transition-state theory on optB88-vdW//r2SCAN+rVV10 gives MoCl5 adsorbed on a full inhibitor layer of butyltrihydroxysilane (bound by Si(nBu)(OH)3 + OH* → SiC4H11O3* + H2O; 3.6 per nm²), less one molecule per cell, on amorphous Al2O3 with 7.2 OH per nm² (1.11 nm² cell, gas at 10 Pa) (remark: not checked against measurements; one patch of a glass that a learned potential made; the reference layer relaxed to a lower form; the slab has a lower form; with estimated vibrations) a log10(equilibrium coverage) of the molecularly adsorbed species at 400 °C, as a fraction of sites and with reactions neglected of -2.4. transition-state theory with Eckart tunneling on CCSD(T)//ωB97X-D3(BJ) gives the gas-phase abstraction AlH(CH3)2 + OH → Al(CH3)2 + H2O (remark: this method's rates of abstraction were about tenfold off measurements; in ωB97M-V at 300 °C it's limited by collisions, so only an upper bound; overstated, as the saddle lies below the reactants) a base-10 logarithm of the limiting high-pressure rate constant k∞ in cm³ molecule⁻¹ s⁻¹ at 100 °C of -9.2, a base-10 logarithm of the limiting high-pressure rate constant k∞ in cm³ molecule⁻¹ s⁻¹ at 200 °C of -9.2, a base-10 logarithm of the limiting high-pressure rate constant k∞ in cm³ molecule⁻¹ s⁻¹ at 300 °C of -9.1 and a base-10 logarithm of the limiting high-pressure rate constant k∞ in cm³ molecule⁻¹ s⁻¹ at 400 °C of -9.1. PBEsol predicts that the A step (close-packed, with a square microfacet) on the (111) surface of cobalt disilicide (fluorite structure, unreconstructed, terrace ending in a whole Si-Co-Si layer, one layer high, from the vicinal (335) surface with terraces 11.9 Å wide, lowest-energy edge termination in PBEsol at midway chemical potentials, whose least coordinated atom is Si with 5 neighbours, with 1 more Si atom per period than the crystal and its terraces would have) (remark: the same calculation in r2SCAN+rVV10 missed its lab check) has a ledge energy per edge period with μ at the mean of its pure-element bounds of 821 meV, a step energy per unit length at chemical potentials midway between the pure-element limits of 218.6 meV/Å, an E_step per period (Co-rich, μ_Co = μ of pure Co) of 1259 meV and an E_step per period (Si-rich, μ_Si = μ of pure Si) of 383 meV. r2SCAN on HSE06 geometries gives a complex of the O interstitial and the O interstitial in 4H-silicon carbide (4H polytype, charge -1, spin 1/2, about C1 symmetry, nucleus: C with 4 Si at 1.86 to 1.90 Å, 2.92 Å from the atom with the most spin) (remark: this charge is never the stable one; in a test radical the isotropic part was over 25% off the all-electron value) a ¹³C isotropic hyperfine parameter a_iso of 11.5 MHz and a b(¹³C) (where A∥ = a + 2b) of 3.66 MHz. r2SCAN+rVV10 with HSE06 band edges gives Hf replacing As in monoclinic arsenic triselenide (on the 4e site with 3 Se neighbours at a mean 2.42 Å) (remark: spin-orbit coupling matters here, and is left out; less sure for a partly filled d or f shell; this method missed its lab check) a (+1/0) charge transition level above the VBM of 1.27 eV and a (+1/0) charge transition level below the CBM of 0.73 eV. PBE0-D3(BJ)/SMD//B3LYP-D4 gives the breaking of the Si-O bond in a cluster model of SiO2, Si(OH)3-OSi(OH)3, on reaction with HF2⁻ in the aqueous phase (1 further explicit water, etchant at 1 mol/L, associative path) (remark: this method missed its lab check; with so few waters the separated reactants lie too high, so the etchant seems too reactive) an effective activation Gibbs energy at 25 °C (maximum rise above the lowest preceding minimum, reactants included) of 44.6 kJ mol⁻¹ and a log10 of the per-bond transition state theory rate in s⁻¹ at 25 °C in 1 M etchant of 5.0. a collision-limit estimate on CCSD(T)//PBE0-D3(BJ) predicts that the gas-phase reaction SnH3(NEtMe) → SnH3 + NEtMe (remark: not checked against measurements) has an upper bound on log10(k∞/s⁻¹) at 200 °C of -9.5, an upper bound on log10(k∞/s⁻¹) at 300 °C of -4.6 and an upper bound on log10(k∞/s⁻¹) at 400 °C of -1.2. r2SCAN predicts that Sb replacing N in beta-silicon nitride (charge -2, on the N site with 3 Si at 1.73 to 1.74 Å, atom: N with 2 Si at 1.65 to 1.66 Å, 2.7 Å from the defect) has a net Bader charge on N in the ground state of -2.20 e and a Bader charge difference Δq of N (defective minus pristine crystal) of 0.11 e.